Simulation summary

| Formula | Space group | Functional | Remark | Result |
|---|---|---|---|---|
| magnesium hexafluorotitanate (MgTiF₆) | Fm-3m, cubic | LDA | doubtful | hole conductivity effective mass (directional harmonic mean) 2.891 m₀ |
| copper aluminum gallium sulfide Cu₃AlGa₂S₆ | C2/m, monoclinic | LDA | doubtful | hole conductivity effective mass (directional harmonic mean) 0.600 m₀ |
| GaB3N4 | Cm | mTASK | - | hole conductivity effective mass (directional harmonic mean) 0.770 m₀ |
| rubidium calcium thorium telluride Rb₂CaThTe₄ | P2/m, monoclinic | PBEsol | - | hole conductivity effective mass (directional harmonic mean) 0.520 m₀; Hill shear modulus 14.81 GPa; isotropic Young's modulus in the Voigt–Reuss–Hill (VRH) scheme 37.47 GPa; Poisson's ratio from the Hill-averaged bulk and shear moduli 0.265; polycrystalline P-wave velocity 2.983 km s⁻¹ |